Simulation summary

- AgSbSiO5 [Pnna, No. 52], gap: G0W0, wavelength: 589, thickness: 500: G0W0 from r2SCAN computed G₀W₀ quasiparticle gap to which the spectrum is aligned 4.68 eV
- ordered GaSb0.125As0.875 [F-43m, No. 216]: G0W0 from r2SCAN computed G₀W₀ quasiparticle gap to which the spectrum is aligned 0.97 eV, computed G0W0 band gap 0.97 eV